Simulation summary

Task: estimate the DFT (r2SCAN) result for a Ga atom (bonded to 4 O at 1.83 to 1.87 Å) in low-density amorphous InGaZnO₄ (5.24 g/cm³) (defect-free, quenched sample 4) (remark: such values missed their lab check; a learned potential made the glass).
Answer: ⁷¹Ga quadrupolar coupling constant C_Q 11.7 MHz and quadrupolar asymmetry parameter ηQ 0.51